First-principles data

germanium-doped ZrO2 in the polar Pca2_1 phase, Ge on 6.25% of cation sites, (001) film at +1% biaxial strain, one quasi-random Zr30Ge2O64 cell, uniform polarization reversal through the tetragonal structure
functional: HSE06 on r2SCAN+rVV10 geometries
remark: not checked against measurements; the tetragonal structure is distorted
energy barrier for polarization reversal: 15.3 meV per formula unit

a-Si3N4 with 4.3 NH2/nm² and 4.3 NH/nm², tetrakis(dimethylamido)molybdenum adsorbed on a full inhibitor layer of acetylacetone (enol) (bound by Hacac + NH2* → C5H7O2* + NH3; 3.4 per nm²), 1.16 nm² cell
functional: optB88-vdW//r2SCAN+rVV10
remark: not checked against measurements; one patch of a glass that a learned potential made; the slab has a lower form
molecular adsorption energy, E(surface + molecule) − E(surface) − E(molecule): -1.16 eV

Zr at the coincidence interface of Mo(110) with O-terminated α-quartz SiO2(0001), one solute atom per 1.19 nm², matched at 17:6 surface cells, rotated by 4.7°, SiO2 strained by -0.9% and -4.3%
functional: r2SCAN
remark: this method missed its lab check; an idealized interface, with no sites tried inside the SiO2; the partner has distorted; the conductor would break within itself first; the fracture surfaces are metastable; the bare oxygen-rich face may have a lower form
free-surface minus interface segregation energy per solute atom (Rice-Wang, negative = embrittling), with the solute on the Mo fracture surface: 0.78 eV
change in the Griffith work of interfacial separation due to the solute (solute on the Mo fracture surface): 0.10 J/m²

gaseous Hf(NH2)(NMe2)3, name: amidotris(dimethylamido)hafnium
functional: binary-encounter-Bethe (BEB) theory on Hartree-Fock orbitals with an ωB97M-V threshold
remark: not checked against measurements; Hartree-Fock's electronic state may differ from DFT's
electron-impact ionization rate constant (Maxwellian EEDF, Te = 2 eV): 1.1e-15 m³/s
electron-impact ionization rate constant (Maxwellian EEDF, Te = 3 eV): 7.1e-15 m³/s
electron-impact ionization rate constant (Maxwellian EEDF, Te = 5 eV): 4.1e-14 m³/s
electron-impact ionization rate constant (Maxwellian EEDF, Te = 10 eV): 2.1e-13 m³/s